{"formula": "low-density non-crystalline InGaZnO4 (mass density 4.75 g/cm³)", "case": "In atom (bonded to 6 O; 3.63 Å from the defect) at an O vacancy holding one H (charge -1; as H on metal; the missing O was bonded to 2 Ga and 1 Zn; nearest metals Zn at 1.7 Å, Ga at 1.7 Å, Ga at 2.9 Å, Ga at 3.5 Å and In at 3.8 Å)", "xc": "HSE06 on r2SCAN geometries", "remark": "such values missed their lab check, which had only other elements; a learned potential made the glass; metals trap two of the electrons, and in HSE06 such forms are almost never as stable as charge +1; the sign means little, as η is near 1", "QCC C_Q for In-115 [MHz]": -241}